Simulation summary

crystal  symmetry  functional  remark  energy relative to the composition-weighted average of HfTiO4 and ZrTiO4 in their I-4m2 forms [meV atom⁻¹]
HfZrTi2O8  C222  DFT-PBEsol  doubtful: the cell and its end members may not have kept one structure  0.648